Computed values

Crystal & Symmetry & Case & Method & Direction-averaged hole mass m$_h$ (harmonic mean) [m0] & experimental value \\
\hline
TiO$_2$ (titania) & Fm$\bar{3}$m, cubic & constrained to the HfO$_2$ lattice & rSCAN & 0.574 & unstrained TiO2 (anatase, I41/amd): hole mass 0.8 m_e \\